formula & space group & theory & remark & Ba$_{2}$SiS$_{4}$–Ba$_{2}$SnS$_{4}$ mixing energy (P21/m endmembers as reference) [meV atom⁻¹] \\
\hline
Ba4SnSiS8 & Pm & LDA & doubtful: it includes the strain energy of another functional's geometry & 8.027 \\